Calculated properties

YMoN3 (space group P21/m) by DFT (LDA) (remark: doubtful) => hole effective mass (harmonic mean over directions) 0.717 m₀
HfSi2 (space group C2/c), substitutional cobalt impurity at the silicon site (next to 4 Hf and 4 Si), on 1 of 20 sublattice sites by r2SCAN+rVV10 => average DOS within approximately ±0.4 eV of the Fermi level 0.310 states/eV per atom